{"formula": "H/Ge(001)-(2×1)", "case": "reaction GeH3SiH3(g) + H* → SiH3* + GeH4(g) (exchange with a surface group; the molecule's Si atom gives one of its own H atoms to the leaving group, and takes the surface's) at a surface Ge atom, A = 2.56 nm² per surface cell", "xc": "r2SCAN+rVV10", "ΔE_ZPE of the intrinsic activation barrier (adsorbed state → TS) [eV]": -0.10, "ZPE correction to the transition state energy, referenced to the separated reactants [eV]": -0.07, "zero-point vibrational contribution to ΔE_ads in the pre-reaction state [eV]": 0.03, "zero-point energy correction to the reaction energy from the separated reactants to the separated products [eV]": -0.01}